r2SCAN+rVV10 with HSE06 band edges gives cubic Si(111) with an anticotunnite Cs2S(001) overlayer, fit 3 a valence band offset of the film with respect to the substrate of -0.840 eV and a conduction band offset of the film with respect to the substrate of 1.26 eV. r2SCAN+rVV10 with HSE06 band edges gives face-centered cubic Au(111) deposited on rhombohedral NaInS2(10-14) (remark: this method failed a lab check: a barrier's change between two metals on one substrate) a Schottky barrier Φn of 0.930 eV and a Schottky barrier Φp of 1.87 eV. r2SCAN+rVV10 gives the tetragonal AlInAs2(100) [zincblende (110)]/tetragonal MgF2(110) interface a W_sep of 0.451 J m-2, a d_min (film–substrate) of 1.87 Å and an interfacial dipole shift of 0.413 eV. r2SCAN+rVV10 with HSE06 band edges gives rhombohedral Ni3S2(10-11) deposited on anti-K2NiF4-type Ca4P2O(001) (remark: this method failed a lab check: a barrier's change between two metals on one substrate) a Schottky barrier Φn of 1.31 eV and a Schottky barrier Φp of 0.724 eV. r2SCAN+rVV10 predicts that the hexagonal WC(11-20)/HfO2(011) [Pbca] interface has a d_min (film–substrate) of 1.99 Å and an interfacial dipole shift of 1.32 eV. r2SCAN+rVV10 with HSE06 band edges gives I4/mcm SrS2(112) on P63/mmc MoS2(0001) a valence band offset of the film with respect to the substrate of 0.856 eV and a conduction band offset of the film with respect to the substrate of 1.79 eV. r2SCAN+rVV10 with HSE06 band edges gives the HfN(100)–1L-GaSe interface (remark: the sheet didn't stay whole; this method failed a lab check: a barrier's change between two contacts, against spectra) a Schottky barrier Φn of 0.911 eV and a Schottky barrier Φp of 2.08 eV. r2SCAN+rVV10 with HSE06 band edges predicts that cubic pyrochlore Ca2Ta2O7(110) with a cubic ZnTe(110) overlayer has a valence band offset of the film with respect to the substrate of 2.16 eV and a conduction band offset of the film with respect to the substrate of 0.481 eV. r2SCAN+rVV10 gives the tetragonal MoB(001)/α-Ta(100) interface a W_sep of 4.92 J m-2, a d_min (film–substrate) of 2.18 Å and a work function difference (film minus the substrate) of 0.757 eV. r2SCAN meta-GGA gives the Ti0.6Ga0.4O1.8/GaN heterojunction (remark: a learned potential made the glass) a density ρ of the insulating film of 3.79 g cm⁻³ and an ε_inf (insulator) of 4.02. HSE06 with spin-orbit coupling where it matters, over all directions predicts that hexagonal CaZnOS (P63mc) has an effective mass of electrons of 0.29 m0. r2SCAN+rVV10 predicts that P4mm BaTiO3(100) on R3m MoS2(0001) has a W_sep of 0.511 J m-2 and a d_min (film–substrate) of 2.86 Å.